Calculated properties

the gas-phase protolysis WO2Cl2 + CH3CH2OH → WO2(CH3CH2O)Cl + HCl
functional: PBE0-D3(BJ)//ωB97X-D3(BJ)
remark: the same calculation in ωB97M-V missed its lab check on transition metals' reaction enthalpies
enthalpy of reaction at 298 K: -2.3 kJ/mol